Hf8N5 (P-4m2), +2.4% uniaxial strain along [001]
functional: rSCAN
density of states within about 0.4 eV of the Fermi level: 0.414 states/eV per atom

Sn$_2$CdAu (P$\bar{6}$m2, #187), ordered P$\bar{6}$m2 structure with 50% unlike-atom pairs
functional: PBE
density of states within about 0.4 eV of the Fermi level: 0.450 states/eV per atom